r²SCAN run on zirconium germanide Zr₅Ge₃ (P6₃/mcm, no. 193), point defect Heᵢ finished: binding energy of one added He atom = -2.02 eV, volume that one added He atom takes up = 4.7 Å³, change of the cell's net moment with one He atom added = 0.00 μB
r²SCAN run on lutetium platinum silicide LuPt₂Si₂ (Fmmm, no. 69) finished: energy of formation = -1.0 eV/atom
r²SCAN run on lanthanum magnesium oxide La₂MgO₄ (I4/mmm, no. 139) finished: volume = 14 Å³/atom
HSE run on intermetallic TiAuSn (F-43m, no. 216) finished: calculated band gap = 0.0 eV
r²SCAN run on TaO(AsO4) (Pnma) finished: net moment = 0.0 μB/atom
GGA-PBE run on B2 ScRh (Pm-3m), (111) surface finished: surface energy = 1.8 J/m2
r2SCAN+rVV10 run on CsHgSbSe₃ (P2₁/c, no. 14) finished: volume = 33 Å³/atom
HSE run on ThIF₃ (Pnma, no. 62) finished: calculated least direct gap = 3.72 eV
HSE run on ThPI (R-3m, no. 166) finished: calculated band gap = 1.8 eV
Our DFT code (PBEsol) run on SiC: 4H-SiC with 4 C added and 1 Si removed, in charge state −2, structure 91eb3c finished: energy from the start = -8.46 eV
GGA-PBE run on intermetallic CsCu₄Au₆ (P-31m, no. 162) finished: density = 10.60 g/cm³, cohesive energy = 2.96 eV/atom, states at Fermi level = 0.32 per eV per atom
Quantum ESPRESSO (PBE, equivalent core) run on HS–Si–CH₂–Si–F surface dimer finished: Si 2p shift of the right atom = 1.27 eV